Computed values

| compound | symmetry | system | functional | result |
|---|---|---|---|---|
| orthorhombic Cs2LiAsO4 | Cmc21 | - | HSE06 | theoretical min. direct gap 5.82 eV; theoretical band-gap energy (incl. SOC) 5.82 eV |
| ZrGa3 | I4/mmm | (101) surface | r²SCAN | E_surf 1.29 J m⁻² |
| wolframite InTaO4 | - | (010) surface plane, against: water | HSE06, as a correction to r2SCAN | HSE06-calculated ionization energy (IE) 7.98 eV; depth of the HSE06 conduction band minimum below the vacuum level 2.66 eV |
| NiIn24As7Se48 | P1 | - | r2SCAN+rVV10 | mass density 5.45 g/cm³; E_compound − E_competing phases 46 meV/atom; cohesive energy of the solid 3.25 eV per atom |